Crystal; Symmetry; System; Theory; Density of states N(E) averaged over approximately EF ± 0.2 eV [states/eV per atom]; avg. Fermi velocity vF [10⁵ m/s]; Spin polarisation near the Fermi level [%]; Largest atomic spin magnetic moment [μ_B]; Strain energy Es [meV atom⁻¹]; avg. in-plane stress (+ = tension) [GPa]; lab value
CoNi3; No. 166; (0001) in-plane biaxial strain of +2.4%; r²SCAN; 1.155; 3.203; -75.62; 1.976; 17.70; 10.18; unstrained CoNi3 (Fm-3m): ordered moment 1.9 μB (for Co, neutron diffraction)